When the (11-20) surface of TaV2 in P63/mmc is calculated with r²SCAN+rVV10, the surface energy is 3.33 J/m2.